{"compound": "Ga6NP5", "space_group": "C222", "method": "GLLB-SC", "mh* (harmonic average over directions) [m₀]": 0.256}
{"compound": "FeCoF₄ (iron cobalt fluoride)", "space_group": "No. 65", "method": "DFT-PBE", "wavenumber of the lowest-lying optical phonon at the Brillouin zone centre (negative if imaginary) [cm-1]": 73.40}